Simulation summary

formula & case & functional & remark & ionisation energy (from the bulk band edge, mean of both faces) [eV] \\
\hline
substrate-free ZrO$_{2}$ film 8 cation layers thick, cut parallel to the (001) plane of the monoclinic P21/c crystal & 2 H$_{2}$O adsorbed on each surface per 27 Å² cell & one-shot HSE06 on r2SCAN+rVV10 orbitals and geometries & this method missed its lab check; sensitive to the arrangement of H; the k-mesh can miss a band edge & 7.12 \\